Calculated properties

crystal; symmetry; functional; result
monoclinic LiYO2; -; DFT (r2SCAN); "mean on site force constant (Li) 74 N/m; mean on site force constant (Y) 265 N/m; mean on site force constant (O) 160 N/m"
potassium nitrite; Cm; DFT (r2SCAN); "mean on site force constant (K) 39 N/m; mean on site force constant (N) 582 N/m; mean on site force constant (O) 336 N/m"
rhombohedral chromic sulfide; -; DFT (r2SCAN); "mean on site force constant (Cr) 178 N/m; mean on site force constant (S) 155 N/m"
Ca2Sb2O7; Imma; DFT (r2SCAN); "mean on site force constant (Ca) 108 N/m; mean on site force constant (Sb) 608 N/m; mean on site force constant (O) 231 N/m"
CrSeS; P63mc; r2SCAN+rVV10; "mean on site force constant (Cr) 240 N/m; mean on site force constant (Se) 138 N/m; mean on site force constant (S) 156 N/m"
ordered In0.75Ga0.25P; P-43m; DFT (r2SCAN); "mean on site force constant (In) 147 N/m; mean on site force constant (Ga) 143 N/m; mean on site force constant (P) 172 N/m"
Ca2PdO4; Pbam; DFT (r2SCAN); "mean on site force constant (Ca) 159 N/m; mean on site force constant (Pd) 516 N/m; mean on site force constant (O) 182 N/m"
Sr2PtTiO6; P21/c; DFT (r2SCAN); "mean on site force constant (Sr) 107 N/m; mean on site force constant (Pt) 657 N/m; mean on site force constant (Ti) 297 N/m; mean on site force constant (O) 199 N/m"
Lu3CuO6; P-1; DFT (r2SCAN); "mean on site force constant (Lu) 240 N/m; mean on site force constant (Cu) 380 N/m; mean on site force constant (O) 195 N/m"
Ba2YCr3O7; Pmmm; r2SCAN+U; "mean on site force constant (Ba) 114 N/m; mean on site force constant (Y) 165 N/m; mean on site force constant (Cr) 277 N/m; mean on site force constant (O) 164 N/m"
Mg2ScWO6; P1; r2SCAN+U; "mean on site force constant (Mg) 165 N/m; mean on site force constant (Sc) 262 N/m; mean on site force constant (W) 565 N/m; mean on site force constant (O) 214 N/m"
niobium(IV) oxide; P21/c; DFT (r2SCAN); "mean on site force constant (Nb) 396 N/m; mean on site force constant (O) 203 N/m"
Ca6Te5; C2/m; r2SCAN+rVV10; "mean on site force constant (Ca) 59 N/m; mean on site force constant (Te) 76 N/m"
MgMnSc4S8; R3m; DFT (r2SCAN); "mean on site force constant (Mg) 101 N/m; mean on site force constant (Mn) 68 N/m; mean on site force constant (Sc) 139 N/m; mean on site force constant (S) 115 N/m"
L10 MnIr; P4/mmm; DFT (r2SCAN); "mean on site force constant (Mn) 172 N/m; mean on site force constant (Ir) 212 N/m"
Ba2AuTe2F2; P-4m2; r2SCAN+rVV10; "mean on site force constant (Ba) 78 N/m; mean on site force constant (Au) 80 N/m; mean on site force constant (Te) 87 N/m; mean on site force constant (F) 50 N/m"